DFT results

| compound | symmetry | system | functional | remark | ω_max(Γ) [cm-1] |
|---|---|---|---|---|---|
| tetragonal VSb2 | I4/mcm, tetragonal | -2% biaxial strain in the (110) plane | PET-OMat-S (machine-learned potential) | without LO-TO splitting | 266 |